Ca3Pt8In in R3m, Sn substituting for In, 1 in 4
functional: optB88-vdW
remark: doubtful: it includes the strain energy of another functional's geometry
substitution energy E_sub: 0.65 eV

InSb-IV in Cmcm, Co substituting for In (site 1 of 2), 1 in 12
functional: PET-OMat-S (machine-learned potential)
substitution energy E_sub: 1.02 eV

gamma-Nb4N3 in I4/mmm, Ta substituting for Nb (5-fold site), 1 in 20
functional: hybrid DFT (HSE06)
remark: doubtful: it includes the strain energy of another functional's geometry
substitution energy E_sub: 0.09 eV

Cl2 Ni1 in P6_3mc, #186, Se_{Cl} (site 2 of 2), 1 in 16
functional: PET-OMat-S (machine-learned potential)
remark: doubtful: it includes the strain energy of another functional's geometry
substitution energy E_sub: 1.61 eV